Simulation summary

formula & symmetry & system & method & remark & formation energy per atom [eV/atom] \\
\hline
Al$_{3}$InO$_{6}$ & R$\bar{3}$ & R3 atomic arrangement with 12% mixed pairs & MACE-MPA-0 (machine-learned potential) & - & -2.75 \\
AgSb & P6$_{3}$/mmc & - & r²SCAN & doubtful: it includes the strain energy of another functional's geometry & 0.13 \\